MnAl [Imma, #74], FM; PBEsol; computed band gap 0.00 eV
CuInBr4 [I-4]; r²SCAN-L (remark: doubtful: it relaxed to a cell whose proportions differ from the given one's by over 8%); computed band gap 1.24 eV
Ni3Sn4 [P-3m1, #164], lattice fixed to that of Ge3Sn4; PBEsol; computed band gap 0.00 eV [observed: unstrained Ni3Sn4 (C2/m): band gap = 0 eV (metallic, no gap)]
SbAl4N2As3 [I-4m2, #119]; MS-PBEl; computed band gap 0.00 eV
Pb3S2Te [Immm]; LDA; computed band gap 0.00 eV
Ga6NP4As [P3m1, #156]; HSE06 (remark: doubtful: the run may have ended in a false, metastable or unconverged electronic or spin state); computed band gap 0.30 eV
antiperovskite Sc3InN [Pm-3m], at 6 GPa; HSE06; computed band gap 0.00 eV
ordered K0.5Na2.5As [Immm, #71]; PBEsol; computed band gap 0.00 eV
Au3Ni4In2 [C2/m, #12]; PBEsol; computed band gap 0.00 eV
Cu2CdSnSe3Te [Aem2, #39]; AM05; computed band gap 0.00 eV
CuCd2ScTe4 [C2, #5]; B3PW91; computed band gap 2.61 eV
ordered CuS0.5Te0.5 [R3m, #160]; SG4; computed band gap 0.00 eV